Within r2SCAN ΔSCF on r2SCAN+rVV10 geometries, a Cl atom (bonded to Zn; accepting an H bond from O; one of 2 alike) of intact adsorbed ZnCl2 on α-cristobalite SiO2(101) with 4.9 single silanols per nm² (coverage 0.61 per nm²) (remark: not checked against measurements) is found to have a Cl 2p3/2 binding energy shift relative to Cl bonded to Zn in gas-phase ZnCl2 of -1.74 eV, an initial-state part of BE(Cl 2p3/2) − BE(2p3/2 of Zn-bonded Cl in ZnCl2 gas) of -0.93 eV and a final-state component ΔE_final of the Cl 2p3/2 shift from Cl bonded to Zn in ZnCl2 gas of -0.81 eV.

A Cl atom (bonded to 3 Ru of the surface) of reacted WOCl4 (split into Cl3OW (on Ru) and Cl (on Ru)) on pristine Ru(0001) (coverage = 0.99/nm2) was studied in RPBE ΔSCF on r2SCAN+rVV10 geometries (remark: not checked against measurements; other products may be lower), where its Cl 2p3/2 XPS chemical shift referenced to Cl bonded to W in the free WOCl4 molecule after addition of the adsorbate-free surface's work function equals -2.11 eV.